SnZrSr₂O₆ in C2/m, #12
functional: GGA-PBE
CBM effective mass: 0.50 mₑ